Simulation summary

r2SCAN+rVV10 run on rubidium fluoride (100) [Fm-3m] on Rb2HgO2 (001) [I4/mmm] finished: work of separation = 0.569 J m-2, minimum interfacial distance = 2.68 Å, interface dipole (ID) = 1.07 eV